RPBE//rev-vdW-DF2 predicts that the reaction N2H4* → 2 NH2* on Rh(111) precovered with 1.3 (Cp) per nm² (1.57 nm² cell) has an activation energy from the adsorbed reactant of 0.29 eV and an E$_{a}$ of the reverse step, with the products adsorbed apart as the reference of 1.59 eV.
optB88-vdW//rev-vdW-DF2 gives W((CH3)3CN)2(N(CH3)2)2 adsorbed on Si-terminated tetragonal WSi2(112) (remark: the same calculation in rev-vdW-DF2 missed its lab check) a binding energy to the surface (negative if bound) of -3.26 eV.